Simulation summary

We ran r2SCAN+rVV10 on the reaction RuCpEt(CO)2 → Ru(C5H5)Et(CO)* + CO (RuCpEt(CO)2 = dicarbonyl(cyclopentadienyl)(ethyl)ruthenium) at a full inhibitor layer of (dimethylamino)trimethylsilane (bound by SiMe3(NMe2) + H* → SiC3H9* + C2H7N; 2.8 per nm²), less one molecule per cell, on amorphous SiO2 surface with an OH density of 4.1 nm⁻² (1.45 nm² cell) (remark: one patch of a glass that a learned potential made; the slab has a lower form) and found that its net Bader charge of the reacting O atom at the TS is -1.45 e, its net Bader charge of the reacting Ru atom at the TS is 0.83 e and its net Bader charge of the reacting C atom at the TS is 1.06 e. We ran r2SCAN+rVV10 on the reaction O-[C3H9Si]* + Hf(MeCp)2Me(OMe) → O-Hf(MeCp)2(OMe)* + [C3H9Si]Me (Hf(MeCp)2Me(OMe) = methoxo(methyl)bis(methylcyclopentadienyl)hafnium) at a full inhibitor layer of (dimethylamino)trimethylsilane (bound by SiMe3(NMe2) + H* → SiC3H9* + C2H7N; 2.5 per nm²) on amorphous HfO2 surface with an OH density of 6.7 nm⁻² (1.19 nm² cell) (remark: a spectator ligand has slipped on or left its metal; an unconfirmed saddle; one patch of a glass that a learned potential made) and found that its net Bader charge of the reacting O atom at the TS is -1.48 e, its net Bader charge of the reacting Si atom at the TS is 2.96 e, its net Bader charge of the reacting Hf atom at the TS is 2.34 e and its net Bader charge of the reacting C atom at the TS is -0.71 e. We ran r2SCAN+rVV10 on the reaction C2H5* + H2 → C2H6 + H* at a full inhibitor layer of iodoethane (bound by EtI + H* → C2H5* + HI; 4.5 per nm²) on amorphous Al2O3 surface with an OH density of 7.2 nm⁻² (1.11 nm² cell) (remark: one patch of a glass that a learned potential made; the slab has a lower form) and found that its net Bader charge of the reacting O atom at the TS is -1.35 e and its net Bader charge of the reacting C atom at the TS is 0.11 e. We ran r2SCAN+rVV10 on the reaction [C2H5O]* + Ru(tmm)(CO)3 → [C2H5O]Ru(tmm)(CO)2* + CO (Ru(tmm)(CO)3 = tricarbonyl(trimethylenemethane)ruthenium) at a full inhibitor layer of ethanol (bound by EtOH + OH* → C2H5O* + H2O; 4.1 per nm²) on amorphous TiO2 surface with an OH density of 4.1 nm⁻² (1.46 nm² cell) (remark: an unconfirmed saddle; one patch of a glass that a learned potential made) and found that its net Bader charge of the reacting O atom at the TS is -1.14 e, its net Bader charge of the reacting Ru atom at the TS is 0.90 e and its net Bader charge of the reacting C atom at the TS is 1.15 e. When the reaction C2H5O* + H2 → EtOH + H* at a full inhibitor layer of ethanol (bound by EtOH → C2H5O* + ½ H2; 4.7 per nm²) on bare copper(111) (1.48 nm² cell) is calculated with r2SCAN+rVV10, the net Bader charge of the reacting O atom at the TS is -1.13 e. When the reaction O-H* + O-MoO2Cl* → (O)2MoO2* + HCl (later ligand exchange; following O-H* + MoO2Cl2 → O-MoO2Cl* + HCl; the grafted Mo is bonded to one O and one OH of the surface) on amorphous InGaZnO4 surface with an OH density of 6.9 nm⁻² (1.16 nm² cell) is calculated with r2SCAN+rVV10 (remark: one patch of a glass that a learned potential made), the net Bader charge of the reacting O atom at the saddle point is -1.25 e, the net Bader charge of the reacting H atom at the saddle point is 0.60 e, the net Bader charge of the reacting Mo atom at the saddle point is 2.67 e and the net Bader charge of the reacting Cl atom at the saddle point is -0.70 e. We ran r2SCAN+rVV10 on the reaction Hf(NO3)4 → HfN4O12* (with its ring open) at a full inhibitor layer of acetic acid (bound by AcOH → C2H3O2* + ½ H2; 7.4 per nm²) on bare tungsten(110) (1.48 nm² cell) (remark: an unconfirmed saddle; its electronic state is in doubt; other bonds change too; the inhibitors move aside, over an unknown barrier) and found that its net Bader charge of the reacting O atom at the TS is -0.85 e and its net Bader charge of the reacting N atom at the TS is 0.30 e. We ran r2SCAN+rVV10 on the reaction [C4H10O3Si]H* + Ru(EtCp)2 → [C4H10O3Si]Ru(EtCp)* + EtCpH (Ru(EtCp)2 = bis(ethylcyclopentadienyl)ruthenium) at a full inhibitor layer of butyltrihydroxysilane (bound by Si(nBu)(OH)3 + NH2* → SiC4H11O3* + NH3; 3.4 per nm²), less one molecule per cell, on amorphous Si3N4, surface groups: 4.3 NH2/nm² + 4.3 NH/nm² (1.16 nm² cell) (remark: one patch of a glass that a learned potential made; the reference layer relaxed to a lower form; the slab has a lower form) and found that its net Bader charge of the reacting O atom at the TS is -1.44 e, its net Bader charge of the reacting H atom at the TS is 0.41 e, its net Bader charge of the reacting Ru atom at the TS is 0.79 e and its net Bader charge of the reacting C atom at the TS is -0.19 e. When the reaction H2 → H* + H* on amorphous WO3 with 4.1 OH per nm² (a model of tungsten's native oxide) (1.46 nm² cell) is calculated with r2SCAN+rVV10 (remark: one patch of a glass that a learned potential made), the net Bader charge of the reacting O atom at the TS is -1.19 e and the net Bader charge of the reacting W atom at the TS is 2.91 e. When the reaction O-H* + HfCl4 → O-HfCl3* + HCl at a full inhibitor layer of (dimethylamino)trimethylsilane (bound by SiMe3(NMe2) + H* → SiC3H9* + C2H7N; 2.8 per nm²), less one molecule per cell, on native copper oxide modeled as Cu2O(100) with 5.6 bridging OH nm⁻² (1.43 nm² cell) is calculated with r2SCAN+rVV10, the net Bader charge of the reacting O atom at the TS is -1.21 e, the net Bader charge of the reacting H atom at the TS is 0.43 e, the net Bader charge of the reacting Hf atom at the TS is 2.52 e and the net Bader charge of the reacting Cl atom at the TS is -0.43 e. We ran r2SCAN+rVV10 on the reaction O-H* + HfCl4 → O-HfCl3* + HCl on amorphous Ta2O5 surface with an OH density of 4.7 nm⁻² (1.27 nm² cell) (remark: one patch of a glass that a learned potential made; the slab has a lower form) and found that its net Bader charge of the reacting O atom at the TS is -1.24 e, its net Bader charge of the reacting H atom at the TS is 0.48 e, its net Bader charge of the reacting Hf atom at the TS is 2.56 e and its net Bader charge of the reacting Cl atom at the TS is -0.55 e. When the reaction [C2H3O2]* + Ru(dmbd)(CO)3 → [C2H3O2]Ru(dmbd)(CO)2* + CO (Ru(dmbd)(CO)3 = tricarbonyl(2,3-dimethylbutadiene)ruthenium) at a full inhibitor layer of acetic acid (bound by AcOH → C2H3O2* + ½ H2; 7.6 per nm²) on bare ruthenium(0001) (1.57 nm² cell) is calculated with r2SCAN+rVV10 (remark: an unconfirmed saddle), the net Bader charge of the reacting O atom at the TS is -1.25 e, the net Bader charge of the reacting Ru atom at the TS is 0.90 e and the net Bader charge of the reacting C atom at the TS is 1.11 e. When the reaction OH* + aniline → NHPh* + H2O on amorphous MoO3 with 4.1 OH per nm² (a model of molybdenum's native oxide) (1.46 nm² cell) is calculated with r2SCAN+rVV10 (remark: one patch of a glass that a learned potential made), the net Bader charge of the reacting O atom at the TS is -1.22 e, the net Bader charge of the reacting Mo atom at the TS is 2.67 e, the net Bader charge of the reacting N atom at the TS is -1.23 e and the net Bader charge of the reacting H atom at the TS is 0.59 e. When the reaction HfCl4 → HfCl3* + Cl* at a full inhibitor layer of acetic acid (bound by AcOH + OH* → C2H3O2* + H2O; 5.7 per nm²) on OH-terminated wz-CoO(0001), 5.7 bridge-bonded OH per nm², a model for cobalt's native oxide (1.40 nm² cell) is calculated with r2SCAN+rVV10 (remark: an unconfirmed saddle), the net Bader charge of the reacting O atom at the TS is -1.28 e, the net Bader charge of the reacting Co atom at the TS is 1.32 e, the net Bader charge of the reacting Hf atom at the TS is 2.56 e and the net Bader charge of the reacting Cl atom at the TS is -0.68 e. When the reaction [C5H6O2]H* + HfCl4 → [C5H6O2]HfCl3* + HCl at a full inhibitor layer of acetylacetone (enol) (bound by Hacac → C5H7O2* + ½ H2; 2.4 per nm²) on bare platinum(111) (1.67 nm² cell) is calculated with r2SCAN+rVV10, the net Bader charge of the reacting O atom at the TS is -1.25 e, the net Bader charge of the reacting H atom at the TS is 0.47 e, the net Bader charge of the reacting Hf atom at the TS is 2.54 e and the net Bader charge of the reacting Cl atom at the TS is -0.50 e. We ran r2SCAN+rVV10 on the reaction MoO2Cl2 → MoOCl2* + O* at a full inhibitor layer of methanesulfonic acid (bound by MeSO3H → CH3SO3* + ½ H2; 5.9 per nm²) on bare molybdenum(110) (1.54 nm² cell) (remark: an inhibitor lifts off the surface, over an unknown barrier; includes a rearrangement of the surface; the inhibitors move aside, over an unknown barrier) and found that its net Bader charge of the reacting O atom at the TS is -1.09 e.